DFT results

- CaCu5-type LaNi5, biaxially strained by -1.5% in the (11-20) plane: DFT-PBEsol lattice constant a 4.878 Å, lattice constant c 3.860 Å, density 8.893 g/cm³, mean distance to the nearest neighbour 2.457 Å, shortest distance from Ni to its first shell of neighbours 2.378 Å, longest distance from Ni to its first shell of neighbours 2.495 Å [experiment: unstrained LaNi5 (CaCu5 type, P6/mmm): density 8.3 g/cm³ (X-ray density from lattice constants); unstrained LaNi5 (P6/mmm): a = 5.013, c = 3.983 Å]